First-principles data

Calculations on orthorhombic Pd₃Pt₃Ga₂ (space group Fmmm) with MACE-MPA-0 (machine-learned potential) (remark: doubtful: the cell and its end members may not have kept one structure) yield a Pt₃Ga–Pd₃Ga mixing energy (Pm3̄m endmembers as reference) of -11.32 meV/atom.